Computed values

At the HSE12s level, NiPdIn2 [Pmm2, #25] shows an average DOS within approximately ±0.4 eV of the Fermi level of 0.276 states/eV per atom.
According to r2SCAN-L, Ti9In2GaN3 [P-3m1, #164] has an average DOS within approximately ±0.4 eV of the Fermi level of 1.122 states/eV per atom.
According to AM05, La6Bi3PSe2 [C2/m, #12] has an average DOS within approximately ±0.4 eV of the Fermi level of 0.408 states/eV per atom.
At the r2SCAN+D3(BJ) level, ZrNb2WS8 [P3m1, #156] shows an average DOS within approximately ±0.4 eV of the Fermi level of 0.419 states/eV per atom.
According to MS-PBEl, V4Fe7RhSi4 [P-43m, #215] (with the lattice vectors of Mn4Fe7RhSi4) has an average DOS within approximately ±0.4 eV of the Fermi level of 0.684 states/eV per atom, a spin polarisation in the vicinity of the Fermi level of 74.49 % and a maximum site-projected spin moment of 0.870 μ_B.
At the WC level, AgAlS2 [Amm2, #38] shows an average DOS within approximately ±0.4 eV of the Fermi level of 0.118 states/eV per atom.
According to TASK, CaY3Al8 [R3m, #160] (-1% isotropic strain within the (0001) plane) has an average DOS within approximately ±0.4 eV of the Fermi level of 0.447 states/eV per atom.
At the PBEsol level, Hf2ZrPd4Ge2Si2 [Immm, #71] shows an average DOS within approximately ±0.4 eV of the Fermi level of 0.333 states/eV per atom, a GH of 87.78 GPa, a polycrystalline Young's modulus (Hill) of 225.9 GPa, a ν (Hill average) of 0.287, an isotropic aggregate VP of 5.388 km s⁻¹ and a S-wave velocity of the polycrystalline material of 2.947 km s⁻¹.
At the MS2 level, TiNi2Si3 [I4/mmm, #139] shows an average DOS within approximately ±0.4 eV of the Fermi level of 0.441 states/eV per atom.
At the r2SCAN level, MnHgTe2 [R-3m, #166] (uudd state) shows an average DOS within approximately ±0.4 eV of the Fermi level of 0.506 states/eV per atom and a maximum site-projected spin moment of 3.800 μ_B.
At the HISS level, Ba3Nb2TiO9 [P-3m1] shows an average DOS within approximately ±0.4 eV of the Fermi level of 0.197 states/eV per atom.
At the r2SCAN level, Zr4Pt7Ge6 [Im-3m, #229] (under 10 GPa) shows an average DOS within approximately ±0.4 eV of the Fermi level of 0.683 states/eV per atom.